Simulation summary

* SrGe4O9 (P321), at 300 K: DFT (r2SCAN) frequency below which phonons contribute 50% of κ_L 101 cm^-1, frequency below which phonons contribute 90% of κ_L 341 cm^-1